Computed values

Calculations on YPSe3 (space group Pc) with r2SCAN+rVV10 yield a net magnetization of 0.00 Bohr magnetons per atom. Calculations on monoclinic Sr$_2$Ca$_3$O$_5$ (space group P2$_1$/m) with DFT-r2SCAN yield a net magnetization of 0.00 Bohr magnetons per atom. With r2SCAN+U, we obtain for monoclinic In$_2$MoO$_5$ (space group P2$_1$/c) (remark: the magnetic order is undecided) a net magnetization of 0.25 Bohr magnetons per atom. With DFT-r2SCAN, we obtain for rhombohedral K$_4$CaAl$_2$H$_{12}$ (space group R$\bar{3}$m) a net magnetization of 0.00 Bohr magnetons per atom.